Calculated properties

Compound  Symmetry  Case  Theory  κL along a in a single 100 nm grain [W m-1 K-1]  κL along b in a single 100 nm grain [W m-1 K-1]  Intragranular κ_lat along the c axis (grain size 100 nm) [W m-1 K-1]
Ba8Zr3Sb4O24  I4/mmm  at 600 K  r²SCAN  2.0  2.0  1.7
CuCoGaF6  P-31c  at T = 300 K  r2SCAN+U  1.8  1.8  0.80